Simulation summary

Compound, Space group, System, Functional, Remark, Result
Ag2 Ba1 Zn1, "R-3m, no. 166", -, MACE-MPA-0 (machine-learned potential), -, elastic stiffness c44 10.79 GPa; Poisson's ratio (Voigt–Reuss–Hill average) 0.298; polycrystalline longitudinal sound velocity 2.808 km/s; transverse sound velocity v_t of the polycrystalline aggregate 1.507 km/s; elastic Debye temperature θ_D 166.5 K
Zn2GeSiSb4, I-4, -, r2SCAN, -, density 5.334 g/cm3; mean distance to the closest neighbouring atom 2.614 Å; lattice constant a 6.091 Å; unit-cell parameter c 12.06 Å; mean interatomic distance between antimony and its 4 nearest neighbouring atoms 2.629 Å
Mn2 Ni3 Ru1 Sc2, "Fmmm, no. 69", -, r2SCAN, -, cell volume per atom 14.2 A^3/atom
Al6 Pt4 Rh1 Ru1, "I4/mmm, no. 139", -, r2SCAN, -, cell volume per atom 14.0 A^3/atom
Ga2 In2 P3 Sb1, "Cmm2, no. 35", -, r2SCAN, -, hole effective mass (harmonic mean over directions) 0.122 m0
K2NiF4-type Rb2ZnF4, "I4/mmm, no. 139", -, AM05, -, cell volume per atom 17.2 A^3/atom
Pb1 Se2, "Pa-3, no. 205", +1.2% biaxial strain parallel to (111), HSE06, -, cell volume per atom 31.8 A^3/atom
Zn2GeSiN4, I-42m, -, PBEsol, -, elastic Debye temperature θ_D 659.4 K
K2 Nb1 O6 Ti1, "Fm-3m, no. 225", -, HSE12s, -, calculated E_gap 0.00 eV
N1 Ni2 Si2 Sr1, "I4/mmm, no. 139", uniaxial strain ε = +1% along [100], HSE06, -, density of states within about 0.2 eV of the Fermi energy 0.236 states/eV per atom; strain energy per atom 0.419 meV per atom; uniaxial stress (tension positive) 0.893 GPa
Au1 Co1 Na2 O4, "Cm, no. 8", "(100) biaxial strain, ε_∥ = +1.5%, ε_⊥ = 0", HSE12s, -, maximum site-projected spin moment 1.849 μ_B; strain energy per atom 2.034 meV per atom; average in-plane stress (tensile positive) 1.490 GPa
Ag1 Br3 I2 Tl4, "C2/m, no. 12", -, PET-MAD-S 1.6 (machine-learned potential), -, softest optical mode frequency at q = 0 (negative if unstable) -27.20 cm⁻¹
SbGa3P3As, R3m, -, PBEsol, -, cell volume per atom 22.7 A^3/atom
C2 Li1 Lu1 O6, "R-3, no. 148", -, r2SCAN, -, m_e* 1.04 m0
Cu2 Rh1 Sc1, "P4/mmm, no. 123", -, PET-MAD-S 1.6 (machine-learned potential), -, VRH shear modulus G 69.40 GPa; aggregate Young's modulus Y (VRH) 179.2 GPa; elastic stiffness c11 215.9 GPa; elastic stiffness c12 121.2 GPa; elastic stiffness c13 100.7 GPa; elastic stiffness c33 209.2 GPa
ordered Cs0.25Rb0.75I2, "Cm, no. 8", -, r2SCAN, without LO-TO splitting, highest phonon wavenumber at q = 0 (without LO–TO splitting) 150 cm⁻¹